At the r2SCAN+SOC level, Br substituting for S (site 3 of 6) in Hg2Zn2S3Te (Pm) (1 in 12) shows a computed highest occupied to lowest unoccupied eigenvalue gap of 0.000 eV. At the r2SCAN+SOC level, substitutional Ge on the Bi site (GeBi) in ScTl2BiS4 (P2/m) (1 out of 4) shows a computed highest occupied to lowest unoccupied eigenvalue gap of 0.000 eV. At the GFN1-xTB (tight binding) level, a neutral Se-on-S antisite (site 3 of 3) in W3MoS6Se2 (P-6m2) (36-atom cell) (remark: doubtful: it relaxed to a cell whose proportions differ from the given one's by over 8%) shows a computed highest occupied to lowest unoccupied eigenvalue gap of 0.154 eV. According to HSE06, substitutional Ge on the O site (GeO) (site 2 of 2) in SrNi4O8 (R-3m) (1 out of 16) (remark: doubtful: the moment doesn't fit the electron count, so bands are partly filled on this k-mesh) has a computed highest occupied to lowest unoccupied eigenvalue gap of 0.000 eV, a net μ_spin per cell of 5 μB and a maximum atom-resolved spin moment of 1.442 μB. At the HSE06 level, substitutional Nb on the Th site (NbTh) in K2BaThS4 (P2/m) (1 out of 4) shows a computed highest occupied to lowest unoccupied eigenvalue gap of 1.891 eV, a net μ_spin per cell of 1 μB and a maximum atom-resolved spin moment of 0.778 μB. According to HSE06, substitutional Pb on the Bi site (PbBi) in a sheet of Bi2Sb2S3Te3 (1 out of 4) has a computed highest occupied to lowest unoccupied eigenvalue gap of 0.050 eV. According to PBEsol, substitutional Se on the P site (SeP) in GaAl3PSb3 (Amm2) (1 out of 4) has a computed highest occupied to lowest unoccupied eigenvalue gap of 0.000 eV. According to LDA, Mg4Zn11FeSe8Te8 (P3m1) has a computed highest occupied to lowest unoccupied eigenvalue gap of 0.000 eV. According to HSE06, Ge substituting for As (site 2 of 2) in In4P2AsSb (Cm) (1 in 6) has a computed highest occupied to lowest unoccupied eigenvalue gap of 0.000 eV. At the SG4 level, a neutral missing O atom (VO) (site 4 of 4) in CaSb2O4 (C2/m) (28-atom supercell) shows a computed highest occupied to lowest unoccupied eigenvalue gap of 0.776 eV. At the AM05 level, a neutral missing In atom (VIn) (site 2 of 4) in In4GaP2Sb3 (P1) (30-atom supercell) shows a computed highest occupied to lowest unoccupied eigenvalue gap of 0.000 eV. At the LDA level, substitutional As on the Se site (AsSe) in AgIn5S4Se4 (P-42m) (1 out of 8) shows a computed highest occupied to lowest unoccupied eigenvalue gap of 0.000 eV.